Simulation summary

Q: What does LDA on r²SCAN+rVV10 geometries give for a shorted capacitor of wurtzite Al0.67Sc0.33N (0001) on Ti-ended TiN(111) and under Ru(0001) (8 cation planes thick, ordered alloy with zigzag chains of the rarer cation, rock-salt TiN and hcp Ru strained to fit the film, abrupt single-domain model, at the top electrode) (remark: the same calculation in r2SCAN+rVV10 missed its lab check; the bottom electrode is strained by up to 5.6%; includes any change in the interface's bonding)?
A: The change in electron Schottky barrier height on polarization reversal (P away from minus toward the electrode) is -0.04 eV.

Task: estimate the RPBE on r²SCAN+rVV10 geometries result for a shorted MIM capacitor with a wurtzite AlN(0001) dielectric and Pt(111) electrodes (thickness = 10 cation planes, misfit strain applied to the fcc Pt electrodes, abrupt interfaces and a single domain assumed) (remark: the same calculation in r2SCAN+rVV10 missed its lab check; an electrode reconstructed; includes any change in the interface's bonding).
Answer: change in electron Schottky barrier height on polarization reversal (P away from minus toward the electrode) -0.03 eV